Computed values

We ran DFT-r2SCAN on monoclinic Ca2 Mg1 Si2 (space group C2/m, monoclinic) and found that its absorptance averaged over the solar spectrum in the opaque limit is 56 %, its luminous transmittance T$_{lum}$ for a 10 nm thin film is 25 %, its hyperbolic window width is 0.00 eV and its average interband ε₂ between 800 and 2500 nm is 8.7.

When monoclinic Cl8 Na2 Pu1 Sn1 (space group P2/m, monoclinic) is calculated with r2SCAN+rVV10, the ΔH$_f$ is -1.88 eV/atom.

When MgRhZn (space group Imma) is calculated with DFT-r2SCAN, the ΔH$_f$ is -0.44 eV/atom.

We ran r2SCAN shifted to the HSE06 gap with spin–orbit coupling on trigonal Ni1 Pd3 Se6 Tl2 (space group P$\bar{3}$m1, trigonal) and found that its ordinary refractive index at 589 nm is 4.04 and its c-axis refractive index at 589 nm is 3.80.